Crystal  Symmetry  Theory  Result
Ba2CuS3  Immm, no. 71  r2SCAN+rVV10  interband ε_2 at 3 eV 2.7; interband ε_2 at 5 eV 4.4
LaNiP  P63/mmc  DFT (r2SCAN)  interband ε_2 at 0.5 eV 13; interband ε_2 at 0.75 eV 14; interband ε_2 at 1 eV 21; interband ε_2 at 1.25 eV 23; interband ε_2 at 1.5 eV 17; interband ε_2 at 2 eV 14
Ba2Pt4Sb3Zn  P-4m2, no. 115  DFT (r2SCAN)  interband ε_2 at 0.5 eV 40; interband ε_2 at 0.75 eV 22; interband ε_2 at 1 eV 15; interband ε_2 at 1.25 eV 19; interband ε_2 at 1.5 eV 18; interband ε_2 at 2 eV 17
Cu2PdZn2  Immm, no. 71  DFT (r2SCAN)  interband ε_2 at 3 eV 9.2; interband ε_2 at 5 eV 6.6
Co2TiZr  P4/mmm, no. 123  DFT (r2SCAN)  interband ε_2 at 0.5 eV 35; interband ε_2 at 0.75 eV 28; interband ε_2 at 1 eV 15; interband ε_2 at 1.25 eV 11; interband ε_2 at 1.5 eV 16; interband ε_2 at 2 eV 19
SeTaTe  P21/m, no. 11  r2SCAN+rVV10  interband ε_2 at 3 eV 4.8; interband ε_2 at 5 eV 10
Ca3Ga3Zn8  Immm, no. 71  DFT (r2SCAN)  interband ε_2 at 3 eV 9.5; interband ε_2 at 5 eV 5.0
AlAu6Zn5  C2/m, no. 12  DFT (r2SCAN)  interband ε_2 at 0.5 eV 52; interband ε_2 at 0.75 eV 25; interband ε_2 at 1 eV 17; interband ε_2 at 1.25 eV 11; interband ε_2 at 1.5 eV 11; interband ε_2 at 2 eV 19
IrMg4Pt3  P4/mmm, no. 123  DFT (r2SCAN)  interband ε_2 at 3 eV 8.8; interband ε_2 at 5 eV 5.3
Ge4ScZr  Amm2, no. 38  DFT (r2SCAN)  interband ε_2 at 3 eV 19; interband ε_2 at 5 eV 13
AgBa2Ga4Si3  P-4m2, no. 115  DFT (r2SCAN)  interband ε_2 at 0.5 eV 70; interband ε_2 at 0.75 eV 39; interband ε_2 at 1 eV 25; interband ε_2 at 1.25 eV 23; interband ε_2 at 1.5 eV 27; interband ε_2 at 2 eV 22
Hf2Be2Tl  Cmmm  DFT (r2SCAN)  interband ε_2 at 0.5 eV 34; interband ε_2 at 0.75 eV 34; interband ε_2 at 1 eV 27; interband ε_2 at 1.25 eV 20; interband ε_2 at 1.5 eV 21; interband ε_2 at 2 eV 17
T2-B2SiV5  -  DFT (r2SCAN)  interband ε_2 at 3 eV 17; interband ε_2 at 5 eV 12
YGeSe  I4/mmm  DFT (r2SCAN)  interband ε_2 at 3 eV 6.7; interband ε_2 at 5 eV 8.8
Co2Hf7Sn2  Imm2, no. 44  DFT (r2SCAN)  interband ε_2 at 3 eV 15; interband ε_2 at 5 eV 10
Ca3Rh8Y  R3m, no. 160  DFT (r2SCAN)  interband ε_2 at 0.5 eV 54; interband ε_2 at 0.75 eV 45; interband ε_2 at 1 eV 49; interband ε_2 at 1.25 eV 60; interband ε_2 at 1.5 eV 52; interband ε_2 at 2 eV 19
Mg2In3Bi2  C2/m  r2SCAN+rVV10  interband ε_2 at 3 eV 15; interband ε_2 at 5 eV 2.8
Pt3Al2  I4/mmm  DFT (r2SCAN)  interband ε_2 at 3 eV 9.1; interband ε_2 at 5 eV 6.6
Y2PtSe  Cmcm  DFT (r2SCAN)  interband ε_2 at 0.5 eV 63; interband ε_2 at 0.75 eV 20; interband ε_2 at 1 eV 10; interband ε_2 at 1.25 eV 8.2; interband ε_2 at 1.5 eV 7.4; interband ε_2 at 2 eV 6.5
Co2Ge2Tb  I4/mmm, no. 139  DFT (r2SCAN)  interband ε_2 at 0.5 eV 56; interband ε_2 at 0.75 eV 29; interband ε_2 at 1 eV 22; interband ε_2 at 1.25 eV 18; interband ε_2 at 1.5 eV 13; interband ε_2 at 2 eV 13
CIn2Ni6  Fm-3m, no. 225  DFT (r2SCAN)  interband ε_2 at 0.5 eV 64; interband ε_2 at 0.75 eV 48; interband ε_2 at 1 eV 31; interband ε_2 at 1.25 eV 21; interband ε_2 at 1.5 eV 17; interband ε_2 at 2 eV 13
C2TaV3  Imma, no. 74  DFT (r2SCAN)  interband ε_2 at 3 eV 15; interband ε_2 at 5 eV 9.6
Ca4F2Sb3Sr2  I4/mmm, no. 139  r2SCAN+rVV10  interband ε_2 at 3 eV 6.1; interband ε_2 at 5 eV 7.8
Rh5VZn4  P4/mmm, no. 123  DFT (r2SCAN)  interband ε_2 at 3 eV 17; interband ε_2 at 5 eV 5.8
BiPt6Sn  P4/mmm, no. 123  DFT (r2SCAN)  interband ε_2 at 3 eV 20; interband ε_2 at 5 eV 8.3
As4CaNi6  P-6m2, no. 187  DFT (r2SCAN)  interband ε_2 at 3 eV 10; interband ε_2 at 5 eV 8.4
GePt5Zn  P4/mmm, no. 123  DFT (r2SCAN)  interband ε_2 at 0.5 eV 57; interband ε_2 at 0.75 eV 38; interband ε_2 at 1 eV 25; interband ε_2 at 1.25 eV 36; interband ε_2 at 1.5 eV 41; interband ε_2 at 2 eV 24
Cu6Au8Ga  R-3  DFT (r2SCAN)  interband ε_2 at 3 eV 7.4; interband ε_2 at 5 eV 4.5
FeMgPt2  P4/mmm, no. 123  DFT (r2SCAN)  interband ε_2 at 3 eV 15; interband ε_2 at 5 eV 5.9
Ba2Au6InAl  C2/m  DFT (r2SCAN)  interband ε_2 at 0.5 eV 59; interband ε_2 at 0.75 eV 45; interband ε_2 at 1 eV 48; interband ε_2 at 1.25 eV 28; interband ε_2 at 1.5 eV 20; interband ε_2 at 2 eV 15
AgAu4La5  P4/mmm, no. 123  DFT (r2SCAN)  interband ε_2 at 0.5 eV 32; interband ε_2 at 0.75 eV 27; interband ε_2 at 1 eV 23; interband ε_2 at 1.25 eV 19; interband ε_2 at 1.5 eV 14; interband ε_2 at 2 eV 18
Cu9LaSc2  P63/mmc, no. 194  DFT (r2SCAN)  interband ε_2 at 0.5 eV 111; interband ε_2 at 0.75 eV 69; interband ε_2 at 1 eV 42; interband ε_2 at 1.25 eV 26; interband ε_2 at 1.5 eV 20; interband ε_2 at 2 eV 11